First-principles data

r2SCAN predicts that the (110) AlAsO4 surface in I41md has an E_surf of 1.09 J/m2. r²SCAN+rVV10 gives the (001) surface of AgIn2AsSe2 in I-4m2 an E_surf of 0.32 J/m2. r2SCAN gives the (103) CaBe2Ge2-type BaPt2As2 surface an E_surf of 0.58 J/m2. r2SCAN gives the (001) BaSn3S4 surface in Pm an E_surf of 0.38 J/m2. r²SCAN+D4 predicts that the (120) P4O3S6 surface in P21/m has an E_surf of 0.14 J/m2. r2SCAN predicts that the (114) NbP surface in I41md has an E_surf of 2.46 J/m2. r2SCAN predicts that the (001) surface of CdIn2GeN4 in I-42m (remark: may be polar) has an E_surf of 1.90 J/m2. r2SCAN predicts that the (10-12) RuRh surface in P-6m2 has an E_surf of 2.93 J/m2.